Simulation summary

| Crystal | Space group | Case | Method | Remark | Work function [eV] | expt. |
|---|---|---|---|---|---|---|
| TiAsCl | - | neutral vacant As site in a sheet, 36-site supercell | DFT (PBEsol) | doubtful | 4.33 | - |
| Co3Ge2 | P-6m2 | (11-20) surface, 5.8 Å film | DFT (PBEsol) | - | 4.90 | - |
| TiVCo2Si2 | P21/m | (010) surface, 5.4 Å film | DFT-LDA | - | 4.94 | - |
| monoclinic YCI | C2/m, no. 12 | two-dimensional crystal, 2 ML | DFT-LDA | - | 4.66 | - |
| rhombohedral SnPbGeTe4 | R3m, no. 160 | two-dimensional crystal, 1 monolayer | rev-vdW-DF2 | doubtful | 5.43 | - |
| NiCu5 intermetallic | - | slab model of the (010) surface, about 11 Å thick, with gold in place of the outermost copper | DFT (PBEsol) | - | 5.21 | - |
| Fe4Co intermetallic | - | slab model of the (100) surface, thickness ≈ 11 Å, indexed as {211} in the underlying cubic cell | DFT (PBEsol) | - | 4.28 | - |
| GaSe | - | neutral Se-on-Ga antisite in a sheet, 36-atom cell | DFT (PBEsol) | doubtful | 4.96 | - |
| hexagonal YSi2 (yttrium silicide) | P6/mmm, no. 191 | (11-20) surface, thickness t = 10.2 Å | DFT (PBEsol) | - | 3.85 | YSi2 (phase not stated): work function 3.26 eV |
| CuAl2-type NiZr2 | - | (101) surface, thickness t = 6.1 Å | DFT (PBE) | - | 3.57 | - |
| cubic AuSn2 intermetallic | Fm-3m, no. 225 | (111) surface, thickness t = 15.4 Å | DFT-LDA | - | 4.32 | - |
| monoclinic Ni3Sn4 intermetallic | C2/m, no. 12 | (001) surface, thickness t = 5.1 Å | PW91 | - | 4.38 | - |